According to r²SCAN with half a core hole, an O atom (of a hydroxyl; neighbours Ga at 1.88 Å (which has 4 O), Ga at 1.91 Å (5 O); H at 0.997 Å; 1.0 Å from the defect) at interstitial H (charge +1; as a hydroxyl; nearest metals Ga at 2.5 Å, Ga at 2.6 Å, Ga at 2.6 Å, Ga at 2.7 Å and Ga at 3.3 Å) in gallium zinc oxide (amorphous, 5 Ga per 1 Zn) (1 eV line broadening, absolute energy scale set by the measured peak of ZnO) (remark: not checked against measurements; a learned potential made the glass; includes a lasting rearrangement of the glass) has an oxygen K-edge photoabsorption cross section at peak 1 of 3 of 0.73 Mb, an absolute height of the 2nd of 3 peaks in the oxygen K-edge absorption spectrum of 0.88 Mb and an O K-edge XAS peak height (absolute cross section, 3rd of 3 peaks) of 1.25 Mb. According to r²SCAN with a full core hole, an O atom (of a hydroxyl; neighbours In at 2.32 Å (which has 6 O), In at 2.34 Å (5 O), In at 2.35 Å (6 O); H at 0.989 Å; 0.99 Å from the defect) at interstitial H (charge +1; as a hydroxyl; nearest metals In at 2.7 Å, Zn at 2.9 Å, In at 3.0 Å, Zn at 3.0 Å and In at 3.0 Å) in amorphous In-Ga-Zn oxide (In:Ga:Zn = 2:2:1) (1 eV broadening, energy scale calibrated to ZnO's measured peak) (remark: not checked against measurements; a learned potential made the glass; includes a lasting rearrangement of the glass) has an oxygen K-edge photoabsorption cross section at peak 1 of 3 of 0.68 Mb, an absolute height of the 2nd of 3 peaks in the oxygen K-edge absorption spectrum of 1.42 Mb and an O K-edge XAS peak height (absolute cross section, 3rd of 3 peaks) of 0.53 Mb. At the LAK with a full core hole on r²SCAN geometries level, an O atom (neighbours Zn at 1.89 Å (which has 4 O), Ga at 1.90 Å (5 O), Zn at 1.94 Å (4 O); 3.5 Å from the defect) at an O vacancy (charge 0; the missing O was bonded to 1 Ga and 3 Zn; nearest metals Zn at 1.6 Å, Ga at 1.6 Å, Zn at 2.4 Å, Zn at 2.4 Å and Ga at 3.2 Å) in gallium zinc oxide (amorphous, 1 Ga per 5 Zn) (1 eV line broadening, absolute energy scale set by the measured peak of ZnO) (remark: not checked against measurements; a learned potential made the glass) shows an oxygen K-edge photoabsorption cross section at peak 1 of 4 of 0.86 Mb, an absolute height of the 2nd of 4 peaks in the oxygen K-edge absorption spectrum of 0.80 Mb, an O K-edge XAS peak height (absolute cross section, 3rd of 4 peaks) of 0.45 Mb and an oxygen K-edge X-ray absorption cross section at peak 4 of 4 of 0.42 Mb. At the r²SCAN with half a core hole level, an O atom (neighbours Ga at 2.07 Å (which has 6 O), In at 2.11 Å (6 O), In at 2.14 Å (6 O), In at 2.42 Å (7 O); 3.67 Å from the defect) at an O vacancy (charge +2; the missing O was bonded to 2 In and 2 Ga; nearest metals In at 1.8 Å, Ga at 2.1 Å, In at 2.2 Å, Ga at 2.6 Å and Ga at 3.4 Å) in indium gallium oxide (amorphous, 2 In per 1 Ga) (1 eV line broadening, absolute energy scale set by the measured peak of ZnO) (remark: not checked against measurements; a learned potential made the glass; includes a lasting rearrangement of the glass) shows an oxygen K-edge photoabsorption cross section at peak 1 of 2 of 1.14 Mb and an absolute height of the 2nd of 2 peaks in the oxygen K-edge absorption spectrum of 0.99 Mb.